Compound, Symmetry, Method, Result
Si3 V4 Zn1, "I4/mmm, no. 139", r2SCAN, largest local moment 0.81 μ_B; saturation magnetization 0.00 T; abs(P(EF)) 0.00 %; energy change from FM to the most stable non-FM ordering -14 meV per magnetic atom
B3 Co1 Hf1 Ta2(010), "Cmcm, no. 63", r2SCAN, surface energy 3.09 J m-2